When an O atom (neighbours Ga at 2.03 Å (which has 5 O), In at 2.11 Å (6 O), In at 2.16 Å (6 O)) in non-crystalline In–Ga–Zn oxide with [In]:[Ga]:[Zn] = 10:1:1 (defect-free, quenched sample 6, rearranged to a lower form, 1 eV broadening, energy scale calibrated to ZnO's measured peak) is calculated with r²SCAN with a full core hole (remark: not checked against measurements; a learned potential made the glass), the X-ray absorption cross-section σ at O K-edge peak 1 of 5 is 1.20 Mb, the oxygen K-edge photoabsorption cross section at peak 2 of 5 is 0.67 Mb, the O K-edge XANES peak cross-section (peak 3 of 5) is 0.51 Mb, the oxygen K-edge X-ray absorption cross section at peak 4 of 5 is 0.52 Mb and the oxygen K-edge X-ray absorption cross section at peak 5 of 5 is 0.46 Mb.

We ran LAK with a full core hole on r²SCAN geometries on an O atom (neighbours Zn at 1.94 Å (which has 4 O), In at 2.15 Å (6 O), Zn at 2.21 Å (5 O), In at 2.23 Å (5 O)) in indium zinc oxide (amorphous, 2 In per 1 Zn) (defect-free, quenched sample 4, 1 eV broadening, energy scale calibrated to ZnO's measured peak) (remark: not checked against measurements; a learned potential made the glass) and found that its X-ray absorption cross-section σ at O K-edge peak 1 of 3 is 1.02 Mb, its oxygen K-edge photoabsorption cross section at peak 2 of 3 is 0.68 Mb and its O K-edge XANES peak cross-section (peak 3 of 3) is 0.51 Mb.

We ran r²SCAN with a full core hole on an O atom (neighbours Zn at 1.86 Å (which has 4 O), Zn at 2.01 Å (5 O), In at 2.12 Å (5 O), In at 2.27 Å (5 O); 2.72 Å from the defect) at an O vacancy (charge 0; the missing O was bonded to 2 In and 2 Zn; nearest metals In at 1.6 Å, Zn at 1.9 Å, In at 2.2 Å, Zn at 2.7 Å and In at 3.8 Å) in indium zinc oxide (amorphous, 5 In per 1 Zn) (1 eV broadening, energy scale calibrated to ZnO's measured peak) (remark: not checked against measurements; a learned potential made the glass; it may ionize in a larger cell) and found that its X-ray absorption cross-section σ at O K-edge peak 1 of 2 is 1.05 Mb and its oxygen K-edge photoabsorption cross section at peak 2 of 2 is 0.65 Mb.

We ran LAK with a full core hole on r²SCAN geometries on an O atom (neighbours Ga at 1.82 Å (which has 4 O), Ga at 1.94 Å (3 O), Ga at 1.96 Å (5 O); 2.8 Å from the defect) at an O vacancy (charge 0; the missing O was bonded to 3 Ga; nearest metals Ga at 1.5 Å, Ga at 1.7 Å, Ga at 2.7 Å, Zn at 3.1 Å and Zn at 3.2 Å) in gallium zinc oxide (amorphous, 1 Ga per 1 Zn) (1 eV broadening, energy scale calibrated to ZnO's measured peak) (remark: not checked against measurements; a learned potential made the glass) and found that its X-ray absorption cross-section σ at O K-edge peak 1 of 3 is 1.14 Mb, its oxygen K-edge photoabsorption cross section at peak 2 of 3 is 0.57 Mb and its O K-edge XANES peak cross-section (peak 3 of 3) is 0.43 Mb.

We ran LAK with a full core hole on r²SCAN geometries on an O atom (neighbours Ga at 1.87 Å (which has 4 O), Zn at 1.97 Å (4 O), Zn at 2.00 Å (4 O), In at 2.20 Å (6 O)) in amorphous InGaZnO4 cooled from the melt at 3 K/ps (defect-free, quenched sample 7, 1 eV broadening, energy scale calibrated to ZnO's measured peak) (remark: not checked against measurements; a learned potential made the glass) and found that its X-ray absorption cross-section σ at O K-edge peak 1 of 3 is 1.10 Mb, its oxygen K-edge photoabsorption cross section at peak 2 of 3 is 1.04 Mb and its O K-edge XANES peak cross-section (peak 3 of 3) is 0.31 Mb.

We ran r²SCAN with a full core hole on an O atom (neighbours In at 2.12 Å (which has 6 O), In at 2.16 Å (5 O), In at 2.20 Å (7 O), In at 2.27 Å (6 O)) in indium gallium oxide (amorphous, 2 In per 1 Ga) (defect-free, quenched sample 2, 1 eV broadening, energy scale calibrated to ZnO's measured peak) (remark: not checked against measurements; a learned potential made the glass) and found that its X-ray absorption cross-section σ at O K-edge peak 1 of 3 is 1.09 Mb, its oxygen K-edge photoabsorption cross section at peak 2 of 3 is 0.88 Mb and its O K-edge XANES peak cross-section (peak 3 of 3) is 0.39 Mb.

We ran r²SCAN with a full core hole on an O atom (neighbours Ga at 1.92 Å (which has 4 O), Zn at 1.99 Å (4 O), Zn at 2.00 Å (4 O), Zn at 2.01 Å (4 O)) in gallium zinc oxide (amorphous, 1 Ga per 2 Zn) (defect-free, quenched sample 7, 1 eV broadening, energy scale calibrated to ZnO's measured peak) (remark: not checked against measurements; a learned potential made the glass) and found that its X-ray absorption cross-section σ at O K-edge peak 1 of 3 is 1.09 Mb, its oxygen K-edge photoabsorption cross section at peak 2 of 3 is 0.88 Mb and its O K-edge XANES peak cross-section (peak 3 of 3) is 0.72 Mb.

When an O atom (neighbours Ga at 1.84 Å (which has 4 O), Ga at 1.87 Å (4 O), Zn at 2.06 Å (2 O); 3.32 Å from the defect) at an O vacancy (charge 0; the missing O was bonded to 2 Ga and 2 Zn; nearest metals Zn at 1.6 Å, Zn at 1.6 Å, Ga at 1.9 Å, Ga at 2.5 Å and Ga at 3.5 Å) in amorphous Ga-Zn oxide (Ga:Zn = 2:1) (1 eV broadening, energy scale calibrated to ZnO's measured peak) is calculated with r²SCAN with half a core hole (remark: not checked against measurements; a learned potential made the glass), the X-ray absorption cross-section σ at O K-edge peak 1 of 3 is 1.10 Mb, the oxygen K-edge photoabsorption cross section at peak 2 of 3 is 1.15 Mb and the O K-edge XANES peak cross-section (peak 3 of 3) is 0.45 Mb.

When an O atom (neighbours Ga at 1.86 Å (which has 4 O), Zn at 1.91 Å (4 O), In at 2.11 Å (5 O)) in non-crystalline In–Ga–Zn oxide with [In]:[Ga]:[Zn] = 2:3:1 (defect-free, quenched sample 7, 1 eV broadening, energy scale calibrated to ZnO's measured peak) is calculated with r²SCAN with a full core hole (remark: not checked against measurements; a learned potential made the glass), the X-ray absorption cross-section σ at O K-edge peak 1 of 3 is 1.09 Mb, the oxygen K-edge photoabsorption cross section at peak 2 of 3 is 0.91 Mb and the O K-edge XANES peak cross-section (peak 3 of 3) is 0.48 Mb.